First-principles data

We ran DFT (LDA) on monoclinic ordered WSe0.25S0.75Te [Cm, No. 8] (remark: doubtful: it includes the strain energy of another functional's geometry) and found that its ΔH_mix relative to WSeTe (Pm) and WSTe (Pm) is 2.209 meV atom⁻¹.